{"formula": "RhNbO₄", "sg": "I4₁md", "xc": "HSE06", "theoretical smallest direct band-gap energy Eg,dir [eV]": 2.52}
{"formula": "Ca₂AlNbO₆", "sg": "R-3", "xc": "HSE06", "theoretical smallest direct band-gap energy Eg,dir [eV]": 5.15}